Calculated properties

## cubic K2TeCl6 [Fm-3m, #225]
BSE on r2SCAN results
chlorine K-edge XANES linear dichroic signal: 0.00 Mb
Bethe-Salpeter exciton binding energy Eb of the first Cl 1s absorption peak: 2.4 eV